DFT results

With DFT-r2SCAN, we obtain for AgTlSe (Pnma, #62) (-1.6% equibiaxial strain in (010)) a lowest optical phonon at the zone centre (negative if imaginary) of 22.29 cm⁻¹. Calculations on RuPb₄P₄ (P1, #1) with DFT-PBEsol yield a lowest optical phonon at the zone centre (negative if imaginary) of 48.68 cm⁻¹. Calculations on Mo₂Ti₃Mn (R3̄m, #166) with DFT-r2SCAN yield a lowest optical phonon at the zone centre (negative if imaginary) of 24.05 cm⁻¹. With HISS, we obtain for RuPtCuAl (F4̄3m, #216) a lowest optical phonon at the zone centre (negative if imaginary) of 174.3 cm⁻¹. Calculations on NiIn₂ (Fm3̄m, #225) (-1% equibiaxial strain in (001)) with DFT-r2SCAN yield a lowest optical phonon at the zone centre (negative if imaginary) of 134.8 cm⁻¹. Calculations on φ-AgIn₂ (under biaxial strain of -3% in the (001) plane, other dimensions fixed) with DFT-PBEsol yield a lowest optical phonon at the zone centre (negative if imaginary) of 55.83 cm⁻¹. With SevenNet-0 (machine-learned potential), we obtain for RbHgInF₆ (P312, #149) a lowest optical phonon at the zone centre (negative if imaginary) of 43.80 cm⁻¹. Calculations on CuSi (Immm, #71) (P = 5 GPa) with DFT-HSE06 yield a lowest optical phonon at the zone centre (negative if imaginary) of 80.17 cm⁻¹. With DFT-r2SCAN, we obtain for NiCdGa (Amm2, #38) a lowest optical phonon at the zone centre (negative if imaginary) of 52.68 cm⁻¹. With DFT-PBEsol, we obtain for Lu₆CoO₁₂ (R3̄, #148) a lowest optical phonon at the zone centre (negative if imaginary) of 88.74 cm⁻¹. Calculations on CO2 (Pa-3) (at 2 GPa) with PET-OMAD-S+D3(BJ) (machine-learned potential) yield a lowest optical phonon at the zone centre (negative if imaginary) of 85.22 cm⁻¹. Calculations on MgZn3S2Se2 (R3m) (+1% uniaxial strain along [0001], other dimensions held) with DFT-PBEsol yield a lowest optical phonon at the zone centre (negative if imaginary) of 44.06 cm⁻¹, a mean electronic relative permittivity of 6.115, a long-wavelength refractive index (mean over directions) of 2.473 and a birefringence (extraordinary less ordinary index) of -0.012.